* Mg3VRh4 (P4/mmm), (110) surface, 6.5 Å film: HSE (remark: doubtful: it includes the strain energy of another functional's geometry) surface energy σ 1.73 J/m2
* AgBaInP₂ (C2/m), (100) slab, 12.9 Å thick film: HSE12 (remark: doubtful: it includes the strain energy of another functional's geometry) surface energy σ 0.30 J/m2